Computed values

Crystal	Space group	Theory	Wavenumber of the lowest-lying optical phonon at the Brillouin zone centre (negative if imaginary) [cm⁻¹]	Mean phonon thermal conductivity κ_ph at a temperature of 300 K [W/mK]	Directionally averaged lattice thermal conductivity at 300 K without isotope scattering [W/mK]
In₃GaAs₂Sb₂	Pmm2	GGA-PBEsol	40.42	9.172	9.203